DFT results

compound & space group & case & functional & remark & surface energy γ [J m-2] \\
\hline
LaAu$_2$GaSi(100) slab & #129 & 4.3 Å film & DFT-PBEsol & - & 1.25 \\
La3Pd & Cmcm & (110) surface, 7.3 Å film & hybrid DFT (HSE06) & doubtful: it includes the strain energy of another functional's geometry & 0.90 \\